Compound	System	Functional	Remark	Lower end of the estimated range of log10 of the TiN(100) versus Si3N4 uptake-rate ratio at 150 °C	Lower end of the estimated range of log10 of the TiN(100) versus Si3N4 uptake-rate ratio at 250 °C	Lower end of the estimated range of log10 of the TiN(100) versus Si3N4 uptake-rate ratio at 350 °C	Upper limit of the base-10 logarithm of the uptake rate on TiN(100) relative to Si3N4 at 150 °C	Upper limit of the base-10 logarithm of the uptake rate on TiN(100) relative to Si3N4 at 250 °C	Upper limit of the base-10 logarithm of the uptake rate on TiN(100) relative to Si3N4 at 350 °C
clean TiN(100) vs. amorphous Si3N4 (4.3 NH2/nm², 4.3 NH/nm²)	initial uptake of (1-ethyl-1,4-cyclohexadiene)(ethylbenzene)ruthenium after the inhibitor ethanol (100 Pa; a layer with a one-molecule gap in each cell wherever it stays), p_precursor = 10 Pa	transition-state theory on optB88-vdW//r²SCAN+rVV10 (no better than guessing on published processes)	r2SCAN+rVV10 missed its lab check on sticking probabilities; first steps on ideal surfaces, not a film's selectivity; one patch of a glass that a learned potential made; the limits are for a further step that takes 1 s or no time; the slab has a lower form; this approach missed its lab check on selectivity; uptake on Si3N4 is rough; uptake on TiN(100) may be too low	-31.8	-25.5	-21.2	-25.2	-21.6	-19.0